Simulation summary

LaSb3Se6 (P21/m) was studied in HSE06 hybrid DFT, where its formation energy equals -0.7 eV/atom.
LaSb3O9 (Cmcm) was studied in r2SCAN+rVV10, where its formation energy equals -2.1 eV/atom.
TiBi8Y7Ca8Se32 (C2/m) was studied in HSEsol, where its formation energy equals -1.5 eV/atom.
YCoC6N6 (P63/mmc) was studied in DFT-LDA, where its formation energy equals -0.1 eV/atom.